[DD-PBE0 on HSE06 geometries] diamond cubic Si (Fd-3m), Li interstitial neighboring a substitutional Pt dopant, charge -1, spin 1, about Cs symmetry, nucleus: Si with 4 Si at 2.36 Å, 5.96 Å from the atom with the most spin, mean of 4 alike (remark: the ground state is unsure; sensitive to the k-mesh; the isotropic part lacks core polarization): isotropic ²⁹Si hyperfine coupling a = -18.2 MHz, axial ²⁹Si hyperfine coupling b (A∥ = a + 2b) = -1.78 MHz
[r2SCAN on HSE06 geometries] 4H-SiC (P63mc), Ga on Si's site next to Mg on Si's site, 4H polytype, charge -1, spin 1, on the hexagonal site of Si and the quasi-cubic site of Si, about C1 symmetry, nucleus: Si with 4 C at 1.81 to 1.89 Å, 1.81 Å from the atom with the most spin (remark: the ground state is unsure; the isotropic part lacks core polarization): isotropic ²⁹Si hyperfine coupling a = 15.3 MHz, axial ²⁹Si hyperfine coupling b (A∥ = a + 2b) = -0.39 MHz